{"formula": "rock-salt LiBr", "sg": "Fm-3m", "case": "neutral Li vacancy", "xc": "r2SCAN with the RPA's correction", "Li vacancy formation energy with RPA correction [eV]": 4.87}